Simulation summary

LaY2LuO6 (P3m1), (11-20) surface, 5.5 Å film; r2SCAN meta-GGA; calculated bandgap energy 3.04 eV
rhombohedral C2HfSi (#160), Al on the Si site, site fraction 1/7; WC (remark: doubtful: it includes the strain energy of another functional's geometry); ΔE_sub 0.77 eV
monoclinic S3Se2Zn5 (#8), neutral vacant S site (site 3 of 3), 30-atom supercell, referenced to the pure elements; PBE+D3 (remark: doubtful: it includes the strain energy of another functional's geometry); formation energy E_f 3.75 eV
rhombohedral GaO4ScZn (#160), Pb on the Sc site, site fraction 1/4; DFT (PBEsol) (remark: doubtful); net magnetic moment of the simulation cell (spin only) 0.123 Bohr magnetons; highest spin moment of any atom 0.032 Bohr magnetons
tetragonal As2CuSn (#122); r2SCAN meta-GGA; DOS within ~0.2 eV of E_F 0.539 states/eV per atom
Ir2PtNiSi4 (Pm), neutral Si vacancy (site 3 of 4), 32-atom cell, from the pure elements; DFT (PBE); formation energy E_f 2.75 eV
Pt3SSe2Te3 (P3m1), sheet, 1 layer; PBE+D3(BJ) (remark: doubtful); E_vac − E_F 4.96 eV
SnSi3Ge4 (Pmm2); r2SCAN meta-GGA; lattice parameter a 4.013 angstrom; unit-cell parameter b 8.045 angstrom; unit-cell parameter c 5.682 angstrom